DFT results

harmonic transition-state theory on RPBE//rev-vdW-DF2 run on O-O bond scission in adsorbed O2 to give 2 O* on Rh(211) (remark: it probably has a faster way to split) finished: lg(k_fwd/s⁻¹) at 200 °C = 10.9, lg(k_fwd/s⁻¹) at 300 °C = 11.3, lg(k_fwd/s⁻¹) at 400 °C = 11.6, log10 of the reverse reaction rate per site in s⁻¹ at unit coverages and 300 °C = -9.2, log10 of the fraction of gas-phase collisions with the surface that lead to reaction at 300 °C = 0.0